At the optB86b-vdW level, Cd5Te4I2 [Cm, No. 8] shows a mass density of 5.48 g cm⁻³ and a decomposition energy (negative if stable) of 40 meV per atom.